Simulation summary

Task: estimate the r²SCAN result for tetragonal Cd4OF6 (No. 137).
Answer: εs 8.4

Q: What does r2SCAN and HSE06 give for orthorhombic Sr2Mn2O4Se (No. 62)?
A: The εs is 12.4.

Q: What does r2SCAN and r2SCAN+rVV10 give for orthorhombic BaY2Se4 (No. 62)?
A: The εs is 14.2.

Q: What does r²SCAN give for tetragonal Rb3MgH5 (No. 140)?
A: The εs is 8.4.

Task: estimate the r²SCAN result for LiYS2 (R-3m).
Answer: εs 18.4

Q: What does r2SCAN+U and HSE06 give for CaFe2O4 (Pnma)?
A: The εs is 20.7.

Task: estimate the r2SCAN and HSE06 result for BaRuSbO6 (P312).
Answer: εs 12.5

Task: estimate the r2SCAN and HSE06 result for cubic AuAlCr4S8 (No. 216).
Answer: εs 10.8

Task: estimate the r2SCAN+U+rVV10 and HSE06 result for monoclinic FeSb(PO4)2 (No. 11).
Answer: εs 14.7

Q: What does r²SCAN give for rhombohedral Li6UO6 (No. 166)?
A: The εs is 6.6.

Q: What does r²SCAN give for orthorhombic Rb2Be2Si2O7 (No. 34)?
A: The εs is 5.9.

Q: What does r2SCAN and r2SCAN+rVV10 give for monoclinic BiSnBS4 (No. 4)?
A: The εs is 26.8.